DFT results

At the r²SCAN+rVV10 with HSE06 band edges level, monolayer WS2 on Pt(110) (remark: this method failed a lab check: a barrier's change between two contacts, against spectra) shows an n-type SBH of 0.994 eV and a p-type SBH of 1.07 eV.
According to r²SCAN+rVV10 with HSE06 band edges, the hexagonal C (0001)/rhombohedral Ga₂O₃ (0001) interface (remark: this method failed a lab check: a barrier's change between two metals on one substrate) has an n-type SBH of 1.96 eV and a p-type SBH of 2.67 eV. In experiments on C on Ga2O3 (β), the Schottky barrier for electrons is 1.5 eV (single crystal, (-201) face, graphitic carbon contact, after annealing at 595 K in N2, I-V).